Simulation summary

Crystal & Symmetry & Case & Functional & Remark & Result \\
\hline
silicon dangling bond back-bonded to one silicon and two germanium atoms near the interface of HfO2/SiO2 on Si0.75Ge0.25(001) biaxially strained to match silicon & - & 0.6 Å into the Si0.75Ge0.25 from interface 4, the lower (001) face of Si0.75Ge0.25 against SiO2, total charge 0, reaction: Si• + HCl → Si-Cl + H & HISS & one path at one site in one model; the released atom ends up bonded, not free; not checked against measurements & energy change from the isolated neutral dangling bond and gaseous HCl to the initial state 1.31 eV; final-state energy on the reaction path, measured from the unreacted neutral dangling bond and isolated HCl 1.01 eV; reaction energy from isolated reactants to isolated products 1.40 eV \\
am-InGaZnO4 & - & Zn atom (bonded to 4 O; 3.88 Å from the defect) at interstitial H (charge -1; as a hydroxyl; nearest metals Zn at 2.5 Å, Zn at 2.5 Å, Ga at 2.7 Å, In at 2.9 Å and Ga at 3.0 Å) & r2SCAN & such values missed their lab check; a learned potential made the glass; it may ionize in a larger cell; metals trap two of the electrons, and in HSE06 such forms are almost never as stable as charge +1 & ⁶⁷Zn quadrupolar coupling constant C_Q -13.1 MHz; η (EFG) 0.60 \\
C out-diffusion at Si-terminated NiSi2(111) & - & 2.0 C atoms/nm², from its most stable site up to 2.58 Å deep to that on the surface & RPBE on rescaled rev-vdW-DF2 geometries & not checked against measurements & energy barrier for the entire pathway, neglecting zero-point vibrational energy 0.34 eV \\
amorphous In-Ga-Zn-O (In:Ga:Zn = 2:1:1) & - & Ga atom (neighbours O at 1.84, 1.86 and 1.95 Å; nearest metal Zn at 2.83 Å; 1.81 Å from the defect) with the most spin in its sphere at an O vacancy (charge +1; the missing O was bonded to 1 Ga and 2 Zn; nearest metals Ga at 1.8 Å, Zn at 2.0 Å, Zn at 2.8 Å, Zn at 3.0 Å and Zn at 3.3 Å) & LAK on r2SCAN geometries & a learned potential made the glass; this form is never the stable one in HSE06 & s-channel spin population in the atom's projector augmented-wave sphere 0.118 electrons; atomic p spin population (PAW sphere) 0.116 electrons; d-orbital spin population in the atom's PAW sphere 0.003 electrons \\
monolayer GeSe (SnS type) & - & at -2% strain along the zigzag axis with the other axis held, relaxed from a polar start & LDA & not checked against measurements & lattice period along the armchair axis 4.026 Å; in-plane lattice constant along zigzag 3.834 Å; thickness d (outermost atomic plane to outermost atomic plane) 2.64 Å; polar shift of the metal sublattice along the armchair direction 0.221 Å; 2D polarization (in-plane) 294 pC/m; Z_eff per metal atom over its polar displacement 6.4 e \\
amorphous In-Ga-Zn-O (In:Ga:Zn = 5:1:3) & - & Zn atom (bonded to 4 O; 3.70 Å from the defect) at an O vacancy (charge +2; the missing O was bonded to 4 In; nearest metals In at 2.1 Å, In at 2.4 Å, In at 2.5 Å, In at 2.6 Å and Zn at 3.7 Å) & r2SCAN & not checked against measurements; a learned potential made the glass; without the cell's charged background, about 0.2 eV higher per unit of positive charge; with the core hole its sign may differ & initial-state contribution to the Zn 1s binding energy shift from the average over Zn atoms in the defect-free film 0.43 eV; Zn 1s BE shift (initial state only, same atom, defective minus pristine) 0.02 eV \\
amorphous In-Ga-Zn-O (In:Ga:Zn = 10:1:1) & - & O atom (bonded to 3 In; 2.78 Å from the defect) at an O vacancy (charge +2; the missing O was bonded to 4 In; nearest metals In at 2.1 Å, In at 2.3 Å, In at 2.7 Å, In at 2.9 Å and In at 3.2 Å) & LAK on r2SCAN geometries & such values missed their lab check; a learned potential made the glass & ¹⁷O quadrupole coupling constant (C_Q) 5.20 MHz \\
gas-phase ion-pair formation e⁻ + Hf(OtBu)3 → Hf(OtBu)2⁺ + OtBu⁻ + e⁻ & - & - & r2SCAN-D4//ωB97X-D3(BJ) & not checked against measurements & Eth (thermochemical, 0 K) 9.06 eV \\
ligand dissociation Ir(CH3NC(CH3)NCH2)(CO)2* → Ir(CO)2* + CH3NC(CH3)NCH2* on the (111) facet of Ir & - & - & harmonic transition-state theory on RPBE//rev-vdW-DF2 & - & log10 k_fwd (s⁻¹) at 200 °C 9.6; log10 k_fwd (s⁻¹) at 300 °C 10.1; log10 k_fwd (s⁻¹) at 400 °C 10.5; base-10 logarithm of the per-site reverse rate constant in s⁻¹ at 300 °C and unit coverages 3.6 \\
bare Ru(0001) & - & ordered monolayer of the phosphonic acid C12H11O3P (R-PO(OH)2 → RPO3H* + ½ H2, R = biphenyl-4-yl), 3.97 molecules per nm², 2 per cell & r2SCAN+rVV10 on rev-vdW-DF2 geometries & this kind of calculation missed its lab check; such changes were mostly too negative & Φ_coated − Φ_uncoated -2.71 eV \\
phosphorus substituting for sulfur in a free-standing black-phosphorus-like puckered SnS monolayer & - & - & rev-vdW-DF2 & such values missed their lab check & (0/1+) defect level above the top of the valence band 0.28 eV; (0/1+) defect level below the bottom of the conduction band 1.22 eV; CTL (+1/0) w.r.t. vacuum -4.51 eV; (1−/0) defect level above the top of the valence band 0.41 eV; (1−/0) defect level below the bottom of the conduction band 1.10 eV; CTL (0/-1) w.r.t. vacuum -4.38 eV \\
AlH2F adsorbed on the Al/Co-terminated CoAl(110) surface & - & - & r2SCAN+rVV10//rev-vdW-DF2 & the same calculation in rev-vdW-DF2 missed its lab check; the slab's lower magnetic state isn't used & adsorption energy, with more negative values meaning stronger binding -4.00 eV; formation energy E_f with respect to solid aluminum and gaseous HF and H2 -4.33 eV \\
unimolecular decomposition of ScBr2(NH2)(g) to ScBr(NH2)(g) and Br(g) & - & - & r2SCAN-D4//ωB97X-D3(BJ) & not checked against measurements & bond dissociation energy (BDE) at 0 K 4.79 eV \\
interstitial Cu in amorphous TiO2 & - & charge +1, mean over cells & r2SCAN & not checked against measurements; a learned potential made the glass & activation barrier for moving 10 Å from the ground-state site 1.14 eV \\
an isolated pair of neutral Rh and Lu atoms & - & lowest electronic state found, spin-unrestricted & scalar-relativistic r2SCAN & - & spin-squared expectation value ⟨S²⟩ at 0.35 Å 0.00; spin-squared expectation value ⟨S²⟩ at 0.4 Å 2.01; spin-squared expectation value ⟨S²⟩ at 0.45 Å 2.01; spin-squared expectation value ⟨S²⟩ at 0.5 Å 2.01; spin-squared expectation value ⟨S²⟩ at 0.6 Å 2.00; spin-squared expectation value ⟨S²⟩ at 0.7 Å 2.00 \\
freestanding ZrO2 membrane with (100) faces and 6 cation layers, derived from the monoclinic P21/c polymorph & - & with 1 H2O taken up on each face per 28 Å² cell & r2SCAN on r2SCAN+rVV10 geometries & not checked against measurements; sensitive to the arrangement of H & vacuum-level difference ΔE_vac between the two sides (absolute value) 0.00 eV \\
reaction Rh(C2H4)(Cp)* → Rh(C2H4)* + (Cp)* on Al/Rh-terminated RhAl(110) & - & - & rev-vdW-DF2 & this method missed its lab check & transition-state energy relative to the adsorbed reactant 0.41 eV \\
methyl-functionalized amorphous SiO2 (model of SiOCH) with 2.8 Si-CH3/nm² and 1.4 OH/nm² & - & reaction O-[C3H9Si]* + SiH2(NEt2)2 → O-SiH2(NEt2)* + [C3H9Si]NEt2 (SiH2(NEt2)2 = bis(diethylamino)silane) at a full inhibitor layer of (dimethylamino)trimethylsilane (bound by SiMe3(NMe2) + H* → SiC3H9* + C2H7N; 0.7 per nm²), 1.45 nm² cell, gas at 10 Pa & transition-state theory on rev-vdW-DF2//r2SCAN+rVV10 & not checked against measurements; an unconfirmed saddle; one patch of a glass that a learned potential made; the slab may have a lower form; with estimated vibrations & log10 of the net rate per site in s⁻¹ at 150 °C, for this reaction in the absence of competing ones -18.4; log10 of the net rate per site in s⁻¹ at 250 °C, for this reaction in the absence of competing ones -15.5; log10 of the net rate per site in s⁻¹ at 350 °C, for this reaction in the absence of competing ones -13.6 \\
Ga2O3 in non-crystalline form & - & reaction Ga-O + H2O → Ga-OH + H-O of one molecule with one Ga-O bond, at one 1.84 Å bond picked as typical, with the attacked Ga bonded to 4 O, and the leaving O to 3 Ga at angles of 114° and 114° to the bond & rev-vdW-DF2 on r2SCAN+rVV10 geometries & barely checked against measurements; a learned potential made the glass; other bonds change too; probably about 0.2 eV too low, to judge by coupled cluster on molecules; the search is unsure in glasses with a metal; the attacked bond doesn't fully break & E(TS) − E(free molecule) − E(empty glass) 2.02 eV; barrier to reaction from the molecule's energetically most favourable state beside the bond 1.44 eV \\
Si2N2O & Cmc21 & N on O's site next to a vacancy of O, charge -1, Cs symmetry, local vibrational mode: the 2nd highest of 2, in a phonon gap & PBEsol at r2SCAN's lattice & its lab check passed, but had no case like this; the structure may be metastable in r2SCAN; may lie within the host's longitudinal optical band & harmonic wavenumber ν̃ 783 cm⁻¹ \\
polar orthorhombic hafnium dioxide & No. 29 & vanadium incorporated on the Hf sublattice & DD-RSH-CAM & - & shortest V–O bond length, q = -2 2.10 Å; displacement of V from the lattice site in charge state -2 0.22 Å; shortest V–O bond length, q = -3 2.10 Å; displacement of V from the lattice site in charge state -3 0.22 Å \\
Al(CH3)(ads) → Al(ads) + CH3(ads) on Mo(111) & - & - & rev-vdW-DF2 & this method missed its lab check & transition-state energy relative to the adsorbed reactant 0.26 eV \\
indium(III) phosphide (InP) & - & indium–phosphorus divacancy (V(In)–V(P)), charge -1, spin 1/2, about C3v symmetry, nucleus: P with 4 In at 2.56 Å, 6.32 Å from the atom with the most spin, mean of 6 alike & r2SCAN on HSE06 geometries & this charge is never the stable one & Voronoi spin population of the atom 0.007 electrons \\
amorphous In-Ga-Zn-O (In:Ga:Zn = 3:1:1) & - & In atom (bonded to 6 O; 2.61 Å from the defect) at interstitial H (charge -1; as a hydroxyl; nearest metals In at 2.5 Å, In at 2.6 Å, In at 2.7 Å, Zn at 2.8 Å and In at 2.8 Å) & HSE06 on r2SCAN geometries & such values missed their lab check, which had only other elements; a learned potential made the glass; metals trap two of the electrons, and in HSE06 such forms are almost never as stable as charge +1; includes a lasting rearrangement of the glass & ¹¹⁵In quadrupolar coupling constant C_Q 225 MHz \\
the reaction SiCl3F* → SiCl3* + F* on Si-terminated hexagonal MoSi2(10-11) & - & - & optB88-vdW//rev-vdW-DF2 & not checked against measurements & reaction energy for separately adsorbed reactants and products -0.24 eV \\
the gas-phase reaction PH2F → PH2 + F & - & - & a collision-limit estimate on r2SCAN-D4//PBE0-D3(BJ) & not checked against measurements & maximum possible log10 k∞ at 200 °C, k∞ in s⁻¹ -32.9; maximum possible log10 k∞ at 300 °C, k∞ in s⁻¹ -24.2; maximum possible log10 k∞ at 400 °C, k∞ in s⁻¹ -18.1 \\
the gas-phase abstraction CoCl2 + CH3 → CoCl + CH3Cl & - & - & PW6B95-D3(BJ)//ωB97X-D3(BJ) & the same calculation in ωB97M-V missed its lab check on transition metals' reaction enthalpies & heat of reaction ΔH at 298 K 40.0 kJ mol⁻¹ \\
bare TiN(100) surface & - & reaction butanal → C4H8O* (in which its C bonds to the surface's N), 1.16 nm² cell & r2SCAN+rVV10 & - & final-state (FS) bond length of the new C–N bond 1.50 Å \\
Si(001)-(2×1):H surface with SB steps of the rebonded type, bare only at the reaction site & - & reaction SiH4(g) → SiH3* + H* (dissociative adsorption) at two neighbouring rebonded atoms at a step's foot (bare Ge and bare Ge), 4.73 nm² cell & rev-vdW-DF2//r2SCAN+rVV10 & not checked against measurements & pre-reaction adsorption energy, negative when bound -0.45 eV; reaction energy relative to the separated reactants -1.83 eV \\
gas-phase electron-impact dissociative ionization e + GeF2Br → GeFBr⁺ + F + 2e & - & - & r2SCAN-D4//ωB97X-D3(BJ) & not checked against measurements & Eth (thermochemical, 0 K) 13.54 eV \\
wurtzite Al0.83Sc0.17N doped with 2.08% Y on the cation sites & - & stress-free, one quasi-random Al39Sc8YN48 cell, single domain & HSE06 & not checked against measurements & C11 343 GPa; C12 144 GPa; C13 126 GPa; C33 277 GPa; C44 106 GPa \\
Mo_Al at the Σ5(310)[001] STGB in NiAl (CsCl structure) & - & 1.29 solute atoms per nm² & r2SCAN + Landauer transport & this method missed its lab check on pure metals' clean boundaries; may not be converged & added area-specific resistance vs. the undoped boundary 0.253 fΩ m²; RA product 0.827 fΩ m²; average reflection probability R 45.3 %; conductance per area from the Landauer formula 0.5472 ×10¹⁵ S/m² \\